Calculated properties

a-HfO2 (6.7 OH/nm²), P atom (in C4H10O3P; bonded to 3 O and C) of reacted BuPO3H2 (split into C4H10O3P (on Hf) and H (on O)), surface coverage 0.42 nm⁻² by r2SCAN ΔSCF on r2SCAN+rVV10 geometries (remark: its lab check passed, but had no case like this; one small patch, and a learned potential made the glass; other products may be lower) => binding energy E_b of the phosphorus 2p3/2 level with respect to the vacuum level of the surface without adsorbates (calibrated to one measured line) 137.52 eV